First-principles data

According to RPBE, a hydrogen interstitial defect in molybdenite (MoS₂) (space group P6₃/mmc) (2H polytype, lattice fixed to experiment, defect charge 0, point group Cs) has a bond length H-S (at the defect) of 1.416 Å. According to DFT-r2SCAN, sodium replacing zinc complexed with a hydrogen interstitial defect in sphalerite (ZnS) (q = 0, C3v) has a bond length H-S (at the defect, 64-site cell, one k-point) of 1.351 Å, a mean distance from Na to 3 S neighbours (for the defect's Na, 64-site cell, one k-point) of 2.528 Å and a net spin moment of 0 μB.